Calculated properties

clean monoclinic HfO2(-111) slab, surface Hf atom (bonded to 6 O, and to I of the adsorbate; 1.3 Å below the adsorbate-free surface's top heavy atom; one of 4 alike) beside reacted SiI4 (split into I3Si (on Hf and O) and I (on Hf)), surface coverage 0.76 nm⁻² by r²SCAN+rVV10 (remark: other products may be lower) → smallest bonded Hf–O distance 2.07 Å, longest Hf-O bond distance 2.21 Å, length of the Hf-I bond to the adsorbed species 2.94 Å